Crystal; Space group; Case; Functional; Result
orthorhombic LaBiSb; Cmce; -; r2SCAN+rVV10; volume 31.9 A^3/atom
tetragonal Cu3SbTe4; I-42m; (102)-oriented surface; DFT (r2SCAN); surface energy 0.28 J/m2
Cr2AlC MAX phase; P63/mmc; -; DFT (PBEsol); magnetic moment per atom 0.00 μB/atom
rhombohedral Ba4Nb2WO12; R3m; -; DFT (r2SCAN); bulk modulus B0 118 GPa